{"formula": "low-density amorphous InGaZnO4 (5.53 g/cm³)", "case": "O atom (bonded to 3 In; to 3 In and 1 Zn without the defect; 2.47 Å from the defect) at an O vacancy holding one H (charge -1; as H on metal; the missing O was bonded to 4 In; nearest metals In at 1.9 Å, In at 2.0 Å, In at 2.5 Å, In at 2.7 Å and Ga at 3.6 Å)", "xc": "r2SCAN", "remark": "such values missed their lab check; a learned potential made the glass; metals trap two of the electrons, and in HSE06 such forms are almost never as stable as charge +1; includes a lasting rearrangement of the glass", "¹⁷O quadrupolar coupling constant C_Q [MHz]": -4.39, "EFG asymmetry parameter η": 0.39}
{"formula": "low quartz (silica)", "case": "phosphorus–nitrogen defect pair (P_{Si}–N_{O}), charge -1, spin 1/2, about C1 symmetry, nucleus: O with 1 Si at 1.60 Å and 1 P at 1.79 Å, 1.79 Å from the atom with the most spin", "xc": "r²SCAN on HSE06 geometries", "remark": "this charge is never the stable one", "CQ(¹⁷O) [MHz]": -5.15, "integrated spin magnetization in the atom's Voronoi volume [electrons]": 0.194}